Simulation summary

## adsorbate-free α-Al₂O₃(1-102), etch step CH2F2(g) → CH2F (on 1 Al and 1 O) + F (on 1 Al) (CH2F2 breaking its C-F bond), periodic slab with a lateral area of 1.22 nm²
r2SCAN+rVV10 results
remark: not checked against measurements
activation barrier relative to the adsorbed reactants: 1.50 eV
transition-state energy relative to the separated reactants: 0.51 eV
backward activation energy E_a,b: 2.55 eV

## clean Ge(111)-2×2 with adatoms, reaction SnCl4(g) → SnCl3* + Cl* (dissociative adsorption; SnCl3 goes to the Ge rest atom and Cl to the Ge adatom) at an adatom and the nearest rest atom (bare Ge and bare Ge), 1.66 nm² cell
rev-vdW-DF2//r2SCAN+rVV10 results
remark: r2SCAN+rVV10 missed its lab check on barriers
activation barrier relative to the adsorbed state: 0.03 eV
transition-state energy relative to the separated reactants: -1.07 eV
ΔE‡_rev: 0.75 eV

## α-cristobalite SiO2(101) with 4.9 single silanols per nm², reaction O-H* + AlH3(NEtMe2) → O-AlH2(NEtMe2)* + H2 (first ligand exchange), 1.63 nm² cell
HSE06-D3(BJ)//r2SCAN+rVV10 with a CCSD(T) cluster correction results
remark: r2SCAN+rVV10 missed its lab check on barriers
energy barrier relative to the adsorbed reactants: 0.57 eV
transition-state energy relative to the separated reactants: -0.34 eV
reverse barrier from the adsorbed products: 2.01 eV

## (2×1)-reconstructed Si(100) carrying one I on every dimer atom, etch step F(g) → F (on its neighbour Si), with none of the surface's bonds parted (the first reaction of F• near the Si-Si dimer bond of (*Si)2(*SiI)SiI), lateral cell area of 1.18 nm²
r2SCAN+rVV10 results
remark: this method missed its lab check on barriers; a barrierless path may exist; a higher saddle may lie on the way; another bond may react more easily; includes the strain of a crowded layer; its electronic state is in doubt; semilocal DFT tends to lower or remove radicals' barriers; the etchant has already bound at the start; the path was followed in a higher electronic state; the saddle may be that of another motion
activation energy referenced to the starting configuration of the path: 0.46 eV